compound & space group & case & theory & remark & result \\
\hline
ScGaAl2N4 & Pm & - & r2SCAN & - & d$_{min}$(Ga–first shell) 1.943 Å; longest center-to-vertex distance in the Ga coordination polyhedron 1.998 Å \\
Ga$_2$HgS$_2$Se$_2$ & C2, No. 5 & P = 2 GPa & r2SCAN & doubtful: two programs disagree under PBEsol & d$_{min}$(Ga–first shell) 2.276 Å \\
Ca$_3$GaO & Pm-3m, No. 221 & (001)-plane biaxial strain: -0.8% & r2SCAN & - & d$_{min}$(Ga–first shell) 3.349 Å \\
Cu2Ga2Se3Te & C2 & - & HSE06 & - & d$_{min}$(Ga–first shell) 2.436 Å; longest center-to-vertex distance in the Ga coordination polyhedron 2.602 Å \\
La4AlGa3 & Cm & - & r2SCAN & - & d$_{min}$(Ga–first shell) 2.618 Å; longest center-to-vertex distance in the Ga coordination polyhedron 2.637 Å \\
FGaS & R3m, No. 160 & - & HSE06+D3 & doubtful: two programs disagree under rVV10 & d$_{min}$(Ga–first shell) 1.759 Å; longest center-to-vertex distance in the Ga coordination polyhedron 1.759 Å \\